Calculated properties

ordered Hf0.5Zr0.5Mo2 [F-43m], lattice parameters set to HfZrCo4 values by LDA -> electronic density of states near the Fermi level (within about 0.2 eV) 0.645 states/eV per atom
Mg3Ti2Ru [P4/mmm], on the lattice of Mg3Sc2Ru by LDA -> electronic density of states near the Fermi level (within about 0.2 eV) 1.040 states/eV per atom
In3SbTe2 [Immm], at 0.5 GPa by r2SCAN+SOC -> electronic density of states near the Fermi level (within about 0.2 eV) 0.276 states/eV per atom
Sc2SeTe [P63/mmc] by r2SCAN -> electronic density of states near the Fermi level (within about 0.2 eV) 0.580 states/eV per atom
MoWGe4 [Cmmm], at 6 GPa by r2SCAN -> electronic density of states near the Fermi level (within about 0.2 eV) 0.163 states/eV per atom
TaPt6Al [P4/mmm] by LDA -> electronic density of states near the Fermi level (within about 0.2 eV) 0.209 states/eV per atom
Zr4GaSnN2 [P-6m2] by r2SCAN+SOC -> electronic density of states near the Fermi level (within about 0.2 eV) 0.432 states/eV per atom
Nb3W2V [P4/mmm] by r2SCAN -> electronic density of states near the Fermi level (within about 0.2 eV) 1.026 states/eV per atom
CaNiSi2 [R3m] by r2SCAN+rVV10 -> electronic density of states near the Fermi level (within about 0.2 eV) 0.310 states/eV per atom, Fermi velocity averaged over the Fermi surface 5.260 10⁵ m/s
LuScZnIn [I4/mmm] by HISS+SOC -> electronic density of states near the Fermi level (within about 0.2 eV) 0.480 states/eV per atom
In2Ga2N3Sb [R3m] by r2SCAN+D3(BJ) -> electronic density of states near the Fermi level (within about 0.2 eV) 0.113 states/eV per atom
LaZrCo2Sn2 [P-3m1], lattice parameters set to LaZrCo2Ge2 values by PBEsol -> electronic density of states near the Fermi level (within about 0.2 eV) 0.564 states/eV per atom
YNi2Ge [P63/mmc] by HSE06 -> electronic density of states near the Fermi level (within about 0.2 eV) 0.479 states/eV per atom
ZrIr2Ga [I4/mmm], on the lattice of TiIr2Ga by r2SCAN -> electronic density of states near the Fermi level (within about 0.2 eV) 0.206 states/eV per atom, Fermi velocity averaged over the Fermi surface 9.145 10⁵ m/s, direction-averaged ωp 5.763 eV, ab-plane unscreened plasma frequency 2.306 eV, ħω_p,c 9.434 eV, (ρλ)_avg over directions 14.27 10⁻¹⁶ Ω m²
MgY2B6 [P6/mmm] by HSE06 -> electronic density of states near the Fermi level (within about 0.2 eV) 0.193 states/eV per atom, Hill shear modulus 157.3 GPa, E_Hill 358.3 GPa, single-crystal elastic constant C11 409.4 GPa, single-crystal elastic constant C12 58.09 GPa, single-crystal elastic constant C13 48.83 GPa
SrCu4Sb2 [R-3m], lattice parameters set to SrCu4As2 values by WC -> electronic density of states near the Fermi level (within about 0.2 eV) 0.304 states/eV per atom